Q: What does PBEsol on HSE06 geometries give for the Li interstitial in alpha-quartz SiO$_2$ in #154 (charge 0, spin 1/2, about C1 symmetry, nucleus: O with 2 Si at 1.61 to 1.75 Å and 1 Li at 1.86 Å, 1.75 Å from the atom with the most spin) (remark: this charge is never the stable one; its structure isn't quite that of the measured centre)?
A: The ¹⁷O A$_{iso}$ is -16.7 MHz, the b(¹⁷O) in A∥ = a + 2b is -1.00 MHz, the ¹⁷O nuclear quadrupole coupling e²Qq/h is -4.98 MHz and the site spin magnetisation (Voronoi-cell integration) is 0.009 electrons.

Q: What does r2SCAN on HSE06 geometries give for the Cu interstitial in monoclinic HfO$_2$ (charge 0, spin 1/2, about C1 symmetry, nucleus: O with 1 Cu at 1.96 Å and 3 Hf at 2.11 to 2.16 Å, 1.96 Å from the atom with the most spin) (remark: this charge is never the stable one; in a test radical the isotropic part was over 25% off the all-electron value)?
A: The ¹⁷O A$_{iso}$ is -32.6 MHz and the b(¹⁷O) in A∥ = a + 2b is -11.6 MHz.

Q: What does DFT-HSE06 give for N-site C in sinoite (Si$_2$N$_2$O) (charge 0, spin 1/2, about C1 symmetry, nucleus: O with 2 Si at 1.62 to 1.63 Å, 2.82 Å from the atom with the most spin)?
A: The ¹⁷O A$_{iso}$ is -5.88 MHz, the b(¹⁷O) in A∥ = a + 2b is -3.38 MHz, the ¹⁷O nuclear quadrupole coupling e²Qq/h is -5.18 MHz, the η$_{EFG}$ is 0.14, the site spin magnetisation (Voronoi-cell integration) is 0.020 electrons and the site-projected net spin of s character (PAW sphere) is 0.001 electrons.

Q: What does DFT-HSE06 give for O-site N next to a Mg vacancy in rock-salt MgO (charge -2, spin 1/2, about C4v symmetry, nucleus: O with 6 Mg at 2.07 to 2.13 Å, 3.01 Å from the atom with the most spin, mean of 4 alike)?
A: The ¹⁷O A$_{iso}$ is 1.82 MHz, the b(¹⁷O) in A∥ = a + 2b is -0.16 MHz, the ¹⁷O nuclear quadrupole coupling e²Qq/h is 0.34 MHz, the η$_{EFG}$ is 0.05, the site spin magnetisation (Voronoi-cell integration) is -0.001 electrons and the p-projected spin magnetization within the atom's PAW sphere is -0.001 electrons.

Q: What does r2SCAN on HSE06 geometries give for an O vacancy in sapphire (Al$_2$O$_3$) (charge +1, spin 1/2, about C2 symmetry, nucleus: O with 4 Al at 1.84 to 2.01 Å, 1.95 Å from the atom with the most spin, mean of 2 alike) (remark: in a test radical the isotropic part was over 25% off the all-electron value)?
A: The ¹⁷O A$_{iso}$ is -28.2 MHz and the b(¹⁷O) in A∥ = a + 2b is -4.74 MHz.

Q: What does PBEsol on HSE06 geometries give for In-site Ni in cubic In$_2$O$_3$ (charge -1, spin 1, on the In site with 6 O at a mean 2.18 Å, about S6 symmetry, nucleus: O with 3 In at 2.11 to 2.19 Å and 1 Ni at 2.15 Å, 2.15 Å from the atom with the most spin, mean of 6 alike)?
A: The ¹⁷O A$_{iso}$ is -17.6 MHz, the b(¹⁷O) in A∥ = a + 2b is -6.08 MHz, the ¹⁷O nuclear quadrupole coupling e²Qq/h is 1.39 MHz and the site spin magnetisation (Voronoi-cell integration) is 0.072 electrons.

Q: What does PBEsol on HSE06 geometries give for O-site F next to the F interstitial in ZnGaInO$_4$ in #10 (Ga and Zn ordered in rows, charge +2, spin 1, on the O site with 2 Ga and 2 Zn at a mean 1.99 Å, about C1 symmetry, nucleus: O with 1 Ga at 1.82 Å and 2 Zn at 2.10 to 2.13 Å, 5.79 Å from the atom with the most spin) (remark: the defect's images may have set the spin's place)?
A: The ¹⁷O A$_{iso}$ is -15.5 MHz, the b(¹⁷O) in A∥ = a + 2b is -30.3 MHz, the ¹⁷O nuclear quadrupole coupling e²Qq/h is -4.75 MHz and the site spin magnetisation (Voronoi-cell integration) is 0.395 electrons.

Task: estimate the DFT-HSE06 result for Hf-site Cu in ZrHfO$_4$ in #7 (polar orthorhombic phase, Hf and Zr in alternate (001) planes, charge +1, spin 2, about C1 symmetry, nucleus: O with 1 Cu at 2.04 Å, 1 Zr at 2.38 Å and 1 Hf at 2.39 Å, 2.04 Å from the atom with the most spin, mean of 2 alike) (remark: this charge is never the stable one; a lower, rearranged state exists).
Answer: ¹⁷O A$_{iso}$ -22.8 MHz, b(¹⁷O) in A∥ = a + 2b -30.1 MHz, ¹⁷O nuclear quadrupole coupling e²Qq/h -13.5 MHz, η$_{EFG}$ 0.28, site spin magnetisation (Voronoi-cell integration) 0.971 electrons and site-projected net spin of s character (PAW sphere) 0.018 electrons